DFT results

We ran DFT-r2SCAN on Ag3O2(SeO4) in #36 and found that its electron occupation of the 4d subshell per silver atom is 9.5, its mean energy of the filled silver 4d states measured from the Fermi level is -3.01 eV, its electron occupation of the 4p subshell per selenium atom is 1.4, its mean energy of the filled selenium 4p states measured from the Fermi level is -6.68 eV, its electron occupation of the 2p subshell per oxygen atom is 4.9 and its mean energy of the filled oxygen 2p states measured from the Fermi level is -3.65 eV.
When C14H15FN2O2S in #2 is calculated with r²SCAN+rVV10, the electron occupation of the 2p subshell per carbon atom is 2.7, the occupied C 2p band center relative to the valence band maximum is -5.21 eV, the electron occupation of the 1s subshell per hydrogen atom is 0.7, the occupied H 1s band center relative to the valence band maximum is -5.77 eV, the electron occupation of the 2p subshell per oxygen atom is 4.5 and the occupied O 2p band center relative to the valence band maximum is -4.15 eV.